{"formula": "CoCrS3", "sg": "P2_1/m", "xc": "r²SCAN", "DOS effective mass m_d* of the conduction band [mₑ]": 1.3, "effective conduction band density of states (300 K) [cm⁻³]": 3.7e+19, "energy difference from the first conduction band to the next with the same spin [eV]": 0.54, "opposite-spin CB edge relative to the overall CB minimum [eV]": 0.32, "effective mass of a hole (m*_h) [mₑ]": 1.3, "density-of-states mass m_d* for holes [mₑ]": 1.5}
{"formula": "Na2MgI2Br2", "sg": "Cmmm", "xc": "r2SCAN+rVV10", "DOS effective mass m_d* of the conduction band [mₑ]": 0.51, "effective conduction band density of states (300 K) [cm⁻³]": 9.2e+18, "energy separation between the two lowest conduction bands [eV]": 1.28, "effective mass of a hole (m*_h) [mₑ]": 1.1, "density-of-states mass m_d* for holes [mₑ]": 4.8, "valence band effective density of states N_v at 300 K [cm⁻³]": 2.7e+20}
{"formula": "cubic rubidium hexaiodotellurate", "xc": "r2SCAN+rVV10", "DOS effective mass m_d* of the conduction band [mₑ]": 0.67, "effective conduction band density of states (300 K) [cm⁻³]": 1.4e+19, "energy separation between the two lowest conduction bands [eV]": 1.36, "effective mass of a hole (m*_h) [mₑ]": 1.2, "density-of-states mass m_d* for holes [mₑ]": 6.7, "valence band effective density of states N_v at 300 K [cm⁻³]": 4.3e+20}
{"formula": "PbZrO3", "sg": "Cm", "xc": "r²SCAN", "DOS effective mass m_d* of the conduction band [mₑ]": 0.39, "effective conduction band density of states (300 K) [cm⁻³]": 6.2e+18, "energy separation between the two lowest conduction bands [eV]": 0.41, "effective mass of a hole (m*_h) [mₑ]": 0.77, "density-of-states mass m_d* for holes [mₑ]": 0.85, "valence band effective density of states N_v at 300 K [cm⁻³]": 2e+19}